First-principles data

Q: What does rev-vdW-DF2 give for Cl substituting for S (site 1 of 4) in GeSb2S4 [R3m] (under -0.8% of biaxial strain in the (0001) plane, 25% Cl)?
A: The c-axis length is 39.68 Å, the doped-site bond distance d_avg, averaged over the 3 nearest neighbours is 2.718 Å and the ΔV_atom/V_atom is 3.543 %.

Task: estimate the DFT-r2SCAN result for the orthorhombic CdCu2SiS2Te2(110) surface [Fmm2, #42] (film 14.4 angstroms in thickness).
Answer: average nearest-neighbour interatomic distance 2.318 Å, extent of the slab's atomic coordinates along the surface normal 14.46 Å and closest atom–atom distance 2.069 Å

Task: estimate the DFT-PBEsol result for the rhombohedral Y2La3(0001) surface [R-3m, #166] (film 14.6 angstroms in thickness).
Answer: γ_surf 0.80 J m-2

Q: What does r²SCAN+rVV10 give for 4H(b)-tantalum(IV) selenide?
A: The electronic density of states near the Fermi level (within about 0.4 eV) is 0.527 states/eV per atom.

Task: estimate the DFT-HSE06 result for tetragonal Pb7SeTe6 [I4/mmm, #139].
Answer: calculated largest energy gap near the Fermi level 1.004 eV and calculated energy of the lowest unoccupied state relative to the highest occupied state 1.004 eV

Q: What does PBEsol+DMFT give for trigonal SnFe2Sr3O9 [P-3, #147]?
A: The largest persistent d-electron local moment in the paramagnet is 3.800 μ_B and the largest instantaneous d-shell moment m_inst is 3.955 μ_B.

Q: What does MACE-MPA-0 (machine-learned potential) give for the orthorhombic GaInCa3(001) surface [Cmcm, #63] (film 10.5 angstroms in thickness)?
A: The γ_surf is 0.55 J m-2.

Q: What does RPA@r²SCAN give for monoclinic PtNiO4 [P2/m, #10]?
A: The enthalpy of mixing ΔH_mix from the P-3m1 end members NiO2 and PtO2 is 36.30 meV atom⁻¹.